Computed values

| Crystal | Symmetry | Theory | Theoretical minimum direct energy gap [eV] | expt. |
|---|---|---|---|---|
| Na₅K₂O₂Cl₃ | #139 | DFT-HSE06 | 3.55 | - |
| HfAg₂Br₆ | #148 | DFT-HSE06 | 3.49 | - |
| WLiSbO₆ | #149 | DFT-HSE06 | 3.93 | - |
| ordered BeTe₀.₂₅Se₀.₇₅ | #160 | DFT-HSE06 | 3.47 | - |
| YLF (lithium yttrium tetrafluoride) | - | DFT-HSE06 | 10.34 | optical gap 10.7 eV (single crystal, reflection spectra) |
| CdGe₂O₅ | #2 | DFT-r2SCAN | 2.60 | - |
| potassium trichloride (KCl₃) | #12 | r2SCAN+rVV10 | 2.86 | - |
| Ba5Nb2O10 | P1 | DFT-HSE06 | 4.28 | - |